{"formula": "K2PtSe2", "sg": "Immm", "xc": "hybrid DFT (HSE06)", "volume [Å³ per atom]": 27.4}
{"formula": "RbNa2Au3Te3", "sg": "R-3c", "xc": "DFT (r2SCAN)", "volume [Å³ per atom]": 31.6}
{"formula": "Gd2AlSi2", "sg": "Immm, No. 71", "xc": "DFT (r2SCAN)", "volume [Å³ per atom]": 20.8}
{"formula": "Pb3La2Br12", "sg": "P-3, No. 147", "xc": "DFT (PBE)", "volume [Å³ per atom]": 31.8}
{"formula": "NaBC5", "sg": "Imm2", "xc": "DFT (r2SCAN)", "volume [Å³ per atom]": 10.9}
{"formula": "AlVMo2O6", "sg": "R32, No. 155", "xc": "DFT (r2SCAN)", "volume [Å³ per atom]": 10.1}
{"formula": "SrCa3", "sg": "Fm-3m", "xc": "DFT (PBE)", "volume [Å³ per atom]": 44.8}
{"formula": "RbAgPd2F6", "sg": "R32, No. 155", "xc": "DFT (r2SCAN)", "volume [Å³ per atom]": 15.0}